{"formula": "scandium aluminum oxide ScAlO3", "sg": "P2_1/m, #11", "case": "(010) surface plane, 11.3 Å film", "xc": "r2SCAN+rVV10", "electron affinity [eV]": 1.52}
{"formula": "calcium lanthanum cobalt phosphide CaLaCo4P4", "sg": "P4/mmm, #123", "case": "(101) surface plane, 7.1 Å film", "xc": "GGA-PBEsol", "electronic DOS in a window of about ±0.2 eV centered on the Fermi energy [states/eV per atom]": 0.486, "maximum local spin moment [μ_B]": 0.000}